{"formula": "CuInHfS3 (copper indium hafnium sulfide)", "sg": "Cmcm", "xc": "r²SCAN", "number of electrons in occupied 3d states per Cu atom": 9.6, "band center ε_3d − E_VBM of occupied Cu states [eV]": -2.53, "number of electrons in occupied 5s states per In atom": 1.8, "band center ε_5s − E_VBM of occupied In states [eV]": -3.20, "number of electrons in occupied 5p states per In atom": 0.9, "number of electrons in occupied 5d states per Hf atom": 2.7}
{"formula": "C5H6ClN3O", "sg": "Pnma", "xc": "r2SCAN+rVV10", "number of electrons in occupied 2p states per C atom": 2.4, "band center ε_2p − E_VBM of occupied C states [eV]": -4.52, "number of electrons in occupied 1s states per H atom": 0.7, "band center ε_1s − E_VBM of occupied H states [eV]": -4.11, "number of electrons in occupied 2p states per O atom": 4.0, "band center ε_2p − E_VBM of occupied O states [eV]": -3.67}